| crystal | space group | case | theory | Seebeck coefficient with 10¹⁹ electrons per cm³ at 300 K from the bands alone [μV/K] | Seebeck coefficient with 10¹⁹ holes per cm³ at 300 K from the bands alone [μV/K] |
|---|---|---|---|---|---|
| InMgAsTe | P3m1 | temperature: 300, doping: 19 | a constant relaxation time in r2SCAN with spin-orbit coupling | -57 | 229 |